DFT results

## Ag2Ga2Te3Se in C2, monoclinic
a search for surface states (r2SCAN+rVV10) results
remark: may differ on a face or cut of like energy
calculated extension of empty surface states into the gap from the conduction band edge: 0.00 eV
calculated in-gap extent of occupied surface states above the bulk VBM: 0.00 eV
calculated total in-gap energy width of surface states: 0.00 eV